Ba6SrMg5 in Immm | r2SCAN | 450 nm reflectance 47 % | 550 nm reflectance 49 % | 633 nm reflectance 52 % | 650 nm reflectance 53 %
NbPt5Cu in P4/mmm | r2SCAN | 450 nm reflectance 65 % | 550 nm reflectance 60 % | 633 nm reflectance 55 % | 650 nm reflectance 54 %
LaYCu in I4mm | r2SCAN | 450 nm reflectance 56 % | 550 nm reflectance 57 % | 633 nm reflectance 60 % | 650 nm reflectance 61 %
Ba2MgAg2 in C2/m | r2SCAN | 450 nm reflectance 53 % | 550 nm reflectance 61 % | 633 nm reflectance 66 % | 650 nm reflectance 67 %
La12ZnSi5 in Immm | r2SCAN | 450 nm reflectance 52 % | 550 nm reflectance 58 % | 633 nm reflectance 58 % | 650 nm reflectance 58 %
YPd4In3 in P4/mmm | r2SCAN | 450 nm reflectance 43 % | 550 nm reflectance 48 % | 633 nm reflectance 46 % | 650 nm reflectance 49 %
CaNi2GeSi in I4mm | r2SCAN | 450 nm reflectance 38 % | 550 nm reflectance 39 % | 633 nm reflectance 48 % | 650 nm reflectance 50 %
ordered Hf0.25Zr0.75P in Pm-3m | r2SCAN | 450 nm reflectance 39 % | 550 nm reflectance 36 % | 633 nm reflectance 38 % | 650 nm reflectance 43 %
ZrVAl6 in P4/mmm | r2SCAN | 450 nm reflectance 55 % | 550 nm reflectance 55 % | 633 nm reflectance 50 % | 650 nm reflectance 49 %
LaSc2Co in P4/mmm | r2SCAN | 450 nm reflectance 57 % | 550 nm reflectance 57 % | 633 nm reflectance 57 % | 650 nm reflectance 58 %
RuCu3Zn4 in P4/mmm | r2SCAN | 450 nm reflectance 56 % | 550 nm reflectance 59 % | 633 nm reflectance 60 % | 650 nm reflectance 60 %
Ta2Rh3 in Fdd2 | r2SCAN | 450 nm reflectance 54 % | 550 nm reflectance 57 % | 633 nm reflectance 58 % | 650 nm reflectance 59 %